Computed values

transition-state theory on ωB97M-V//r²SCAN+rVV10 gives tricarbonyl(trimethylenemethane)ruthenium adsorbed on a full inhibitor layer of butanethiol (bound by BuSH + OH* → C4H9S* + H2O; 5.8 per nm²), less one molecule per cell, on hydroxylated hexagonal La2O3(0001) (10.0 OH/nm²) (lateral cell area 1.20 nm², under 10 Pa of gas) (remark: not checked against measurements; the slab has a lower form; the surface has many forms, and lower ones may exist; with estimated vibrations) a common logarithm of the fraction of sites occupied by the intact molecule at equilibrium at 250 °C, disregarding reactions of -7.8. transition-state theory on optB88-vdW//r²SCAN+rVV10 predicts that MoCl5 adsorbed on a full inhibitor layer of 2,2,6,6-tetramethyl-3,5-heptanedione (enol) (bound by Hthd → C11H19O2* + ½ H2; 1.7 per nm²) on clean TiN(100) (lateral cell area 1.78 nm², under 10 Pa of gas) (remark: not checked against measurements; with estimated vibrations) has a common logarithm of the fraction of sites occupied by the intact molecule at equilibrium at 400 °C, disregarding reactions of 0.0. transition-state theory on optB88-vdW//r²SCAN+rVV10 predicts that H2O adsorbed on a full inhibitor layer of 2,2,6,6-tetramethyl-3,5-heptanedione (enol) (bound by Hthd → C11H19O2* + ½ H2; 1.9 per nm²) on bare Ru(0001) slab (lateral cell area 1.57 nm², under 10 Pa of gas) (remark: r2SCAN+rVV10 missed its lab check on layers' densities and losses; the reference surface relaxed to a lower form) has a common logarithm of the fraction of sites occupied by the intact molecule at equilibrium at 250 °C, disregarding reactions of -1.4. transition-state theory on optB88-vdW//r²SCAN+rVV10 predicts that (1-ethyl-1,4-cyclohexadiene)(ethylbenzene)ruthenium adsorbed on Co native oxide surface model: wurtzite CoO(0001), 5.7 OH/nm², all bridging (lateral cell area 1.40 nm², under 10 Pa of gas) (remark: not checked against measurements; crowded by its periodic images; this method nearly closes the oxide's gap) has a common logarithm of the fraction of sites occupied by the intact molecule at equilibrium at 250 °C, disregarding reactions of -4.1. transition-state theory on HSE06-D3(BJ)//r²SCAN+rVV10 predicts that MoO2Cl2 adsorbed on a full inhibitor layer of (dimethylamino)trimethylsilane (bound by SiMe3(NMe2) + H* → SiC3H9* + C2H7N; 3.1 per nm²), less one molecule per cell, on hydroxylated monoclinic HfO2(-111) surface with 2.3 terminal and 2.3 bridging OH groups per nm² (lateral cell area 1.31 nm², under 10 Pa of gas) (remark: not checked against measurements; the reference layer relaxed to a lower form; with estimated vibrations) has a common logarithm of the fraction of sites occupied by the intact molecule at equilibrium at 400 °C, disregarding reactions of 0.0. transition-state theory on rev-vdW-DF2//r²SCAN+rVV10 predicts that MoCl5 adsorbed on a full inhibitor layer of 3-hexyne (bound by hexyne + H* → C6H11*; 2.7 per nm²), less one molecule per cell, on amorphous WO3 slab with a surface OH density of 4.1 per nm², modeling the native oxide on tungsten (lateral cell area 1.46 nm², under 10 Pa of gas) (remark: not checked against measurements; one patch of a glass that a learned potential made; with estimated vibrations) has a common logarithm of the fraction of sites occupied by the intact molecule at equilibrium at 400 °C, disregarding reactions of -9.4. transition-state theory on r²SCAN+rVV10 predicts that dicarbonyl(cyclopentadienyl)(ethyl)ruthenium adsorbed on a full inhibitor layer of butanethiol (bound by BuSH → C4H9S* + ½ H2; 6.1 per nm²), less one molecule per cell, on bare Cu(111) slab (lateral cell area 1.48 nm², under 10 Pa of gas) (remark: not checked against measurements; with estimated vibrations) has a common logarithm of the fraction of sites occupied by the intact molecule at equilibrium at 250 °C, disregarding reactions of -9.8. transition-state theory on r²SCAN+rVV10 gives Mo(CO)6 adsorbed on a full inhibitor layer of HCOOH (bound by HCOOH → CHO2* + ½ H2; 7.2 per nm²), less one molecule per cell, on bare Mo(110) slab (lateral cell area 1.54 nm², under 10 Pa of gas) (remark: not checked against measurements; with estimated vibrations) a common logarithm of the fraction of sites occupied by the intact molecule at equilibrium at 250 °C, disregarding reactions of -6.5. transition-state theory on r²SCAN+rVV10 gives tricarbonyl(trimethylenemethane)ruthenium adsorbed on OH/H-terminated Si(100)-(2×1) (one of each per dimer, all OH on the same side of the dimer row) (lateral cell area 1.18 nm², under 10 Pa of gas) (remark: not checked against measurements) a common logarithm of the fraction of sites occupied by the intact molecule at equilibrium at 250 °C, disregarding reactions of -8.8. transition-state theory on optB88-vdW//r²SCAN+rVV10 gives H2 adsorbed on β-Si3N4(0001) with 6.0 OH and 6.0 NH per nm², carrying the product of O-H* + Ru(cymene)(chd) → O-Ru(cymene)(chd·H)* (lateral cell area 1.50 nm², under 10 Pa of gas) (remark: not checked against measurements; the slab has a lower form) a common logarithm of the fraction of sites occupied by the intact molecule at equilibrium at 250 °C, disregarding reactions of -7.6. transition-state theory on rev-vdW-DF2//r²SCAN+rVV10 gives H2 adsorbed on methylated amorphous SiO2 (a model of SiOCH), with 2.8 Si-CH3 and 1.4 OH per nm², carrying the product of O-H* + Mo(PhEt)2 → O-Mo(PhEt)(PhEt·H)* (lateral cell area 1.45 nm², under 10 Pa of gas) (remark: not checked against measurements; one patch of a glass that a learned potential made; the precursor's own reaction is doubtful; the slab may have a lower form) a common logarithm of the fraction of sites occupied by the intact molecule at equilibrium at 250 °C, disregarding reactions of -7.8. transition-state theory on optB88-vdW//r²SCAN+rVV10 gives MoCl5 adsorbed on a full inhibitor layer of butylphosphonic acid (bound by BuPO3H2 → PC4H10O3* + ½ H2; 5.2 per nm²) on uncovered cubic TaN(100) in a distorted form (lateral cell area 1.54 nm², under 10 Pa of gas) (remark: not checked against measurements; each molecule is taken to wait as the bound ion; its electronic state is in doubt; the adsorbed precursor is ionized, so this holds only at about one per cell; the ideal slab's distortion is peculiar to this cell; with estimated vibrations) a common logarithm of the fraction of sites occupied by the intact molecule at equilibrium at 400 °C, disregarding reactions of 0.0.